Task: estimate the r2SCAN result for K2SmMoO4(PO4) in Ibca (at 300 K).
Answer: median MFP of heat-carrying phonons 1.9 nm and median phonon scattering time for heat-carrying modes 1.3 ps

Q: What does r2SCAN give for the 193Ir Mössbauer spectrum of Ce1 Ir2 P2 Th1 in P-3m1, No. 164?
A: The quadrupolar splitting for Ir is 6.65 mm/s, the EFG tensor eigenvalue V_zz for Ir is 43.1 ×10²¹ V/m² and the asymmetry parameter η of the Ir EFG tensor is 0.03.

Q: What does HSE06 give for a W(i) center in La6 O12 W1 in R-3, No. 148 (remark: further charges may be stable)?
A: The donor ionization energy (0/+1) is 0.74 eV.

Q: What does r²SCAN + spin-orbit coupling give for Ir1 Rh1 V2 in Cmmm, No. 65?
A: The magnetocrystalline anisotropy K is 0.080 MJ/m³ and the E_MCA is 0.027 meV per magnetic atom.

Task: estimate the r²SCAN shifted to the HSE06 gap result for Hf1 Li2 S1 Se2 in Immm, No. 71.
Answer: coefficient of direct absorption for 589 nm light 7.2 per μm

Q: What does r²SCAN + spin-orbit coupling give for C1 Co2 Ga1 La2 in Immm, No. 71?
A: The magnetocrystalline anisotropy K is 0.24 MJ/m³ and the E_MCA is 0.083 meV per magnetic atom.

Task: estimate the HSE06 result for Zr on Lu's site in M-type LuTaO4 in C2/c.
Answer: (-1/0) level's depth below the conduction band minimum 0.45 eV

Task: estimate the r2SCAN result for Ba2 Ga1 Pt4 Sn3 in P-4m2, No. 115.
Answer: asymmetry parameter η of the Ba EFG tensor 0.10

Q: What does r2SCAN give for ZrIr4Zn2Ga in P4/mmm?
A: The magnitude of the Ir quadrupole coupling constant is 82.1 MHz and the position of the highest-frequency peak in the iridium NQR spectrum is 42.5 MHz.

Task: estimate the r2SCAN result for Ir1 Zr3 in Cmcm, No. 63.
Answer: EFG tensor eigenvalue V_zz for Ir 35.9 ×10²¹ V/m², asymmetry parameter η of the Ir EFG tensor 0.08, magnitude of the Ir quadrupole coupling constant 708 MHz and position of the highest-frequency peak in the iridium NQR spectrum 355 MHz

Q: What does r²SCAN+rVV10 give for Hg1 O8 Sr1 Tc2 in P-3m1, No. 164?
A: The magnitude of the Hg quadrupole coupling constant is 5.08 MHz, the position of the highest-frequency peak in the mercury NQR spectrum is 2.54 MHz, the EFG tensor eigenvalue V_zz for Tc is -0.33 ×10²¹ V/m², the asymmetry parameter η of the Tc EFG tensor is 0.00, the magnitude of the Tc quadrupole coupling constant is 1.04 MHz and the position of the highest-frequency peak in the technetium NQR spectrum is 0.173 MHz.

Task: estimate the r²SCAN + spin-orbit coupling result for Co1 Mn2 Rh1 in Imm2, No. 44.
Answer: m_L(Rh) with spins along the a direction 0.004 μ_B and orbital moment of Rh for c-axis magnetisation 0.004 μ_B

Task: estimate the r²SCAN shifted to the HSE06 gap result for Ir4 O15 Sr7 in P2_1, No. 4.
Answer: threshold energy for direct absorption of 10 per micrometer 1.98 eV

Task: estimate the r²SCAN with HSE06 band edges result for a Ga(i) center in Ga2 Ge1 O5 in Cmcm, No. 63 (growth conditions giving the lowest defect formation energy).
Answer: formation energy at the VBM for charge state +1 -0.41 eV

Task: estimate the r²SCAN+rVV10 result for the 193Ir Mössbauer spectrum of IrPtBi6 in C2/m.
Answer: quadrupolar splitting for Ir -0.20 mm/s, EFG tensor eigenvalue V_zz for Ir -1.12 ×10²¹ V/m² and asymmetry parameter η of the Ir EFG tensor 0.94

Task: estimate the r²SCAN+rVV10 result for Ba5 P1 Sb2 in Pnma, No. 62.
Answer: energy above the ground-state hull 0.0 meV/atom, E_coh per atom 3.79 eV atom⁻¹, mass per unit volume 5.01 g/cm3 and ΔE_f with SOC -1.259 eV atom⁻¹